{"compound": "half-Heusler BiPtLu", "method": "optB88-vdW", "average DOS within approximately ±0.2 eV of the Fermi level [states/eV per atom]": 0.083}
{"compound": "B2 FeCo", "space_group": "No. 221", "system": "(110) surface plane, thickness t = 15.8 Å", "method": "DFT-PBE", "calculated Eg [eV]": 0.0, "experiment": "bulk FeCo (phase not stated): band gap 0 eV (metallic, no gap)"}
{"compound": "OsRuAs4", "space_group": "P2/m", "method": "DFT-PBE", "cell length a [Å]": 5.479, "unit-cell edge length b [Å]": 3.030, "length of lattice vector c [Å]": 6.246, "density ρ [g/cm3]": 9.466, "nearest-neighbor distance averaged over all atoms [Å]": 2.465, "angle β between the conventional lattice vectors a and c [deg]": 90.07}
{"compound": "ZnGeBr6", "space_group": "No. 146", "method": "PBEsol+D3", "formation energy [eV per atom]": -0.9}
{"compound": "Ta2HfC3", "space_group": "No. 164", "method": "DFT-PBEsol", "average DOS within approximately ±0.4 eV of the Fermi level [states/eV per atom]": 0.273}
{"compound": "Ge", "space_group": "P-3m1", "system": "neutral Ge vacancy, 36-atom cell", "method": "DFT-PBEsol", "mean radial displacement of the defect's first coordination shell (positive outward) [Å]": -0.366, "largest displacement magnitude among host-lattice atoms [Å]": 0.459}
{"compound": "BP", "space_group": "R-3m", "system": "(11-20) surface, 6.4 Å film", "method": "SevenNet-l3i5 (machine-learned potential)", "surface energy σ [J/m²]": 1.7}
{"compound": "CuSnO2", "space_group": "P4mm", "system": "sheet, 1 layer", "method": "PBEsol+D3(BJ)", "remark": "doubtful", "average DOS within approximately ±0.2 eV of the Fermi level [states/eV per atom]": 0.252}
{"compound": "2H-VS2", "system": "2D slab, number of layers: 2", "method": "rev-vdW-DF2", "average DOS within approximately ±0.2 eV of the Fermi level [states/eV per atom]": 0.478, "spin polarization near the Fermi level [%]": -18.18, "highest spin moment of any atom [μ_B]": 0.759}
{"compound": "Ga2InScO6", "space_group": "No. 146", "system": "point defect Cd_In, 1 out of 4", "method": "optB88-vdW", "remark": "doubtful: a missing or small moment may come from starting with too little spin, or none", "calculated largest eigenvalue gap in the neighborhood of the Fermi level [eV]": 2.398}
{"compound": "MoWSe4", "space_group": "No. 187", "method": "MACE-MPA-0+D3(BJ) (machine-learned potential)", "single-crystal elastic constant C44 [GPa]": 15.69, "Poisson's ratio (Hill)": 0.244}
{"compound": "SnSrSe2", "space_group": "No. 166", "system": "(11-20) surface plane, thickness t = 8.8 Å", "method": "DFT-PBE", "IP [eV]": 4.1}
{"compound": "AuBeSb", "space_group": "Cmc21", "method": "DFT-PBEsol", "average DOS within approximately ±0.4 eV of the Fermi level [states/eV per atom]": 0.161}
{"compound": "GeSiO4", "space_group": "No. 113", "system": "neutral point defect V_Si, simulation box of 24 atoms", "method": "DFT-PBE", "remark": "doubtful: the moment doesn't fit the electron count, so bands are partly filled on this k-mesh", "total spin moment ms of the cell [μ_B]": 3.664, "highest spin moment of any atom [μ_B]": 0.546}
{"compound": "CrLiCsO4", "space_group": "No. 216", "system": "(110) surface plane, thickness t = 8.7 Å", "method": "PBE0", "remark": "doubtful", "calculated Eg [eV]": 4.3}
{"compound": "Si2AsP", "system": "sheet", "method": "DFT-PBE", "remark": "doubtful", "IP [eV]": 5.6}